DFT results

splitting of surface-bound Mo(N(CH3)2)4 into the adsorbates Mo(CH3NCH2)(N(CH3)2)3 and H on the (110) face of molybdenum carrying 14.3 preadsorbed aluminum atoms per nm², slab cell with a surface area of 1.75 nm² / harmonic transition-state theory on r2SCAN+rVV10//rev-vdW-DF2 (remark: the same calculation in rev-vdW-DF2 missed its lab check on clean surfaces' barriers; the barrier may be too high, as the path starts above the reactants' lowest state; may be too fast, as any rise to the separated fragments isn't counted) / log10(k_1/s⁻¹), forward step, T = 200 °C 4.1 / log10(k_1/s⁻¹), forward step, T = 300 °C 5.6 / log10(k_1/s⁻¹), forward step, T = 400 °C 6.6 / log10 γ at 300 °C, γ = reaction probability per gas-surface collision -3.0
reaction Ir(hfac)(CO)2* + O* → Ir(CF3C(O)CC(CF3)O)(CO)2* + OH* on Ir(100), hfac: hexafluoroacetylacetonate / harmonic transition-state theory on RPBE//rev-vdW-DF2 / log10 of the forward rate constant in s⁻¹ at 200 °C, per site at unit coverages 1.4 / log10 of the forward rate constant in s⁻¹ at 300 °C, per site at unit coverages 3.4 / log10 of the forward rate constant in s⁻¹ at 400 °C, per site at unit coverages 4.9 / common logarithm of the rate constant of the back reaction in s⁻¹ per site, at 300 °C and unit coverages 0.5
surface reaction AlH(N(CH3)3)(ads) → AlH(ads) + N(CH3)3(ads) on Ni2Al3(10-11) with Al termination / harmonic transition-state theory on optB88-vdW//rev-vdW-DF2 (remark: the same calculation in rev-vdW-DF2 missed its lab check on barriers) / log10(k_1/s⁻¹), forward step, T = 200 °C 7.3 / log10(k_1/s⁻¹), forward step, T = 300 °C 8.4 / log10(k_1/s⁻¹), forward step, T = 400 °C 9.2 / common logarithm of the rate constant of the back reaction in s⁻¹ per site, at 300 °C and unit coverages 6.9
reaction Al(CH3CH(CH2)CH3)(acac)* → Al(CH3CH(CH2)CH3)* + acac* on Al/Cu-terminated η2-CuAl(001) (axes b < c < a), acac: acetylacetonate / harmonic transition-state theory on RPBE//rev-vdW-DF2 / log10(k_1/s⁻¹), forward step, T = 200 °C 0.9 / log10(k_1/s⁻¹), forward step, T = 300 °C 3.4 / log10(k_1/s⁻¹), forward step, T = 400 °C 5.1 / common logarithm of the rate constant of the back reaction in s⁻¹ per site, at 300 °C and unit coverages 5.8